gaseous FeF(CO)3⁻, triplet, anion of: tricarbonylfluoroiron | ωB97X-D3(BJ) | Fe–F separation: 1.875 Å | iron–carbon distance (centre to ligand): 1.827 Å | C–Fe–C valence angle: 97 degrees | ∠C–Fe–F: 120 degrees